Calculated properties

tetragonal SrTiO3 in I4/mcm, Cu on Ti's site, charge -2, spin 1/2, about C1 symmetry, nucleus: Cu with 6 O at 1.98 to 2.11 Å, part of the defect and with the most spin; HSE06 (remark: some of the distortion may be the host's own); local spin population from Voronoi analysis: 0.791 electrons; s-orbital spin population in the atom's PAW sphere: 0.008 electrons; l = 1 component of the spin population in the atom's PAW sphere: -0.001 electrons; d-projected spin magnetization within the atom's PAW sphere: 0.792 electrons
β-Si₃N₄, germanium substituting for silicon, charge -1, spin 1/2, about Cs symmetry, nucleus: Si with 4 N at 1.65 to 1.74 Å, 3.03 Å from the atom with the most spin, mean of 2 alike; PBEsol on HSE06 geometries (remark: this charge is never the stable one); local spin population from Voronoi analysis: 0.032 electrons
m-ZrO₂, complex of an oxygen vacancy and nitrogen substituting for oxygen, charge 0, spin 1/2, on the O site with 4 Zr at a mean 2.21 Å and the O site with 3 Zr at a mean 2.09 Å, about C1 symmetry, nucleus: Zr with 5 O at 2.09 to 2.18 Å and 1 N at 2.12 Å, 4.14 Å from the atom with the most spin; HSE06; local spin population from Voronoi analysis: 0.172 electrons; s-orbital spin population in the atom's PAW sphere: 0.011 electrons; l = 1 component of the spin population in the atom's PAW sphere: 0.004 electrons; d-projected spin magnetization within the atom's PAW sphere: 0.059 electrons; f-orbital spin population in the atom's PAW sphere: 0.001 electrons
alpha-quartz SiO₂ in P3₂21, complex of a silicon vacancy and phosphorus substituting for silicon, charge 0, spin 1/2, about C1 symmetry, nucleus: Si with 4 O at 1.60 to 1.62 Å, 3.59 Å from the atom with the most spin; DD-PBE0 on HSE06 geometries; local spin population from Voronoi analysis: 0.000 electrons
4H-SiC in P63mc, interstitial C next to interstitial F, 4H polytype, charge -2, spin 1/2, about Cs symmetry, nucleus: Si with 5 C at 1.86 to 1.95 Å, 1.87 Å from the atom with the most spin; HSE06; local spin population from Voronoi analysis: 0.001 electrons; s-orbital spin population in the atom's PAW sphere: -0.002 electrons; l = 1 component of the spin population in the atom's PAW sphere: -0.005 electrons; d-projected spin magnetization within the atom's PAW sphere: 0.007 electrons
monoclinic HfO₂ in P2₁/c, complex of an oxygen vacancy and indium substituting for hafnium, charge +2, spin 1/2, on the O site with 3 Hf at a mean 2.08 Å, about C1 symmetry, nucleus: Hf with 7 O at 2.04 to 2.27 Å, 2.27 Å from the atom with the most spin; HSE06; local spin population from Voronoi analysis: -0.013 electrons; l = 1 component of the spin population in the atom's PAW sphere: -0.001 electrons; d-projected spin magnetization within the atom's PAW sphere: -0.012 electrons
rutile SnO2 in P42/mnm, vacancy of O next to a vacancy of Sn, charge -1, spin 1/2, about C1 symmetry, nucleus: Sn with 6 O at 1.97 to 2.10 Å, 5.04 Å from the atom with the most spin; PBEsol on HSE06 geometries; local spin population from Voronoi analysis: -0.001 electrons
diamond cubic Si in Fd3̄m, scandium on a lattice site, charge 0, spin 1/2, about Cs symmetry, nucleus: Si with 4 Si at 2.35 to 2.36 Å, 3.39 Å from the atom with the most spin, mean of 3 alike; HSE06 (remark: sensitive to the k-mesh); local spin population from Voronoi analysis: 0.036 electrons; s-orbital spin population in the atom's PAW sphere: 0.003 electrons; l = 1 component of the spin population in the atom's PAW sphere: 0.012 electrons; d-projected spin magnetization within the atom's PAW sphere: 0.003 electrons